DFT results

Compound	System	Functional	Remark	Electric quadrupole coupling constant C_Q of the O-17 nucleus [MHz]
amorphous InGaZnO4 of low density (5.53 g/cm³)	O atom (bonded to 2 Ga at 1.79 to 1.80 Å), defect-free, quenched sample 3	LAK on r2SCAN geometries	such values missed their lab check; a learned potential made the glass	-5.92